Calculated properties

[DFT (r2SCAN)] triclinic YBi3O6 (#1), no spin: heat of formation = -1.9 eV per atom
[DFT (r2SCAN)] orthorhombic La2AlGe2 (#71): heat of formation = -0.8 eV per atom